DFT results

When VRh(110) (space group Cmmm) (outermost layer Rh, subsurface V) is calculated with r2SCAN, the E_surf is 2.45 J/m².